ordered MgSe0.5Te0.5 (Cm), Se-site Sb (Sb(Se)) (site 2 of 2), 1 in 12 by BEEF-vdW (remark: doubtful: it includes the strain energy of another functional's geometry) => substitution energy 3.09 eV
Ta4C2SbAs (P-6m2), As-site Al (Al(As)), 1 in 4 by HSE => substitution energy 1.55 eV